ordered SnPbS0.5Se1.5 [#6] (under 2 GPa) was studied in SCAN, where its effective mass of electrons equals 0.22 m_e. GaP [R-3m] (+1.5% biaxial strain in the (0001) plane, other dimensions held) was studied in WC, where its theoretical band gap E_g equals 0.78 eV. In experiments on unstrained GaP (phase not stated), the band gap is 2.26 eV (indirect, approximate). rock salt TiN [#225] (+1.6% [001] uniaxial strain) was studied in PBE, where its N(E) within ~0.2 eV of E_F equals 0.431 states/eV per atom, its average electron speed at the Fermi level equals 6.928 10⁵ m/s, its elastic strain energy equals 4.029 meV atom⁻¹ and its uniaxial stress (+ tensile, − compressive) equals 8.029 GPa. Within vdW-DF-cx, SrCaRuO4 [I4mm] (remark: doubtful: it includes the strain energy of another functional's geometry) is found to have a formation energy of -2.29 eV atom⁻¹. Within PBEsol, ordered Si0.5Sn0.5 [#8] (remark: doubtful) is found to have a N(E) within ~0.2 eV of E_F of 0.071 states/eV per atom. Co6GeSi5 [#25] (-0.75% [001] uniaxial strain) was studied in PBEsol, where its total magnetic moment per atom equals 0.19 μB/atom. ordered Mg0.5Zn0.5F2 [#65] was studied in SevenNet-l3i5 (machine-learned potential), where its volume equals 11.8 Å3/atom. ordered TaW0.5Mo1.5 [#38] (shear strain of +6.75% between the [001] and [100] directions) was studied in SevenNet-l3i5 (machine-learned potential), where its elastic strain energy equals 13.11 meV atom⁻¹ and its shear stress equals 3.840 GPa. In2AlN3 [P3m1] (-1% biaxial strain in the (0001) plane) was studied in PBE, where its elastic strain energy equals 2.746 meV atom⁻¹ and its average in-plane stress (σ_xx + σ_yy)/2 (tensile > 0) equals -2.820 GPa. Within PBEsol, ordered ZnS0.5Se0.5 [#115] is found to have a structural energy difference relative to the Pmn21 form of -2.88 meV atom⁻¹. Within WC, LaVZn2 [P4/mmm] (on the lattice of LaMnZn2) (remark: doubtful) is found to have a N(E) within ~0.2 eV of E_F of 1.085 states/eV per atom. FeMn3Si4 [#146] (-1% [0001] uniaxial strain) was studied in MACE-MPA-0 (machine-learned potential), where its elastic strain energy equals 1.068 meV atom⁻¹ and its uniaxial stress (+ tensile, − compressive) equals -2.945 GPa. Within HSE06@PBE, ordered Sn1.5Ge1.5N4 [#146] (biaxial ε_∥ = -2.4%, (0001) plane) is found to have a theoretical band gap E_g of 2.07 eV. Within EAM (force field), Cu11Ag3Ni2 [#156] is found to have a volume of 13.1 Å3/atom. Within HSE03, a two-dimensional crystal of ordered W0.5Mo0.5S2 (constrained to the WMoSe4 lattice) is found to have a theoretical E_g (direct) of 1.741 eV. Within LDA, Bi2SbTe3 [#164] (biaxial ε_∥ = -0.8%, (0001) plane) is found to have a N(E) within ~0.2 eV of E_F of 0.665 states/eV per atom. ordered Sr0.5Ca0.5TiO3 [#121] (biaxial ε_∥ = -4.5%, (001) plane) was studied in PBEsol, where its lattice parameter a equals 5.164 Å, its c equals 8.082 Å, its crystallographic density D_x equals 4.922 g cm⁻³, its average distance from each atom to its closest neighbor equals 2.024 Å, its minimum first-shell distance around O equals 1.886 Å and its maximum first-shell O–neighbour separation r_max equals 2.020 Å. Zn2CaNSb [#47] (under 3 GPa) was studied in PBEsol, where its theoretical band gap E_g equals 0.00 eV. Ti3VO8 [Immm] (+1% uniaxial strain along [010], other dimensions held) was studied in PBE, where its total magnetic moment per atom equals 0.08 μB/atom. Within Stillinger-Weber (force field), Hg2Cd5S7 [#160] is found to have a compression modulus of 63 GPa. Within revTPSS, NbW2Mo3C6 [P3m1] (+4.5% uniaxial strain along [11-20]) is found to have a N(E) within ~0.4 eV of E_F of 0.288 states/eV per atom. PbZrBa2O6 [#123] (+1% [001] uniaxial strain) was studied in r²SCAN, where its effective mass of electrons equals 0.22 m_e. TiSiO4 [P2] (-3% uniaxial strain along [001]) was studied in SevenNet-l3i5 (machine-learned potential), where its elastic strain energy equals 2.805 meV atom⁻¹ and its uniaxial stress (+ tensile, − compressive) equals -1.480 GPa. PdCo3B2 [#42] (NSP calculation) was studied in RPBE (remark: doubtful), where its N(E) within ~0.4 eV of E_F equals 1.281 states/eV per atom.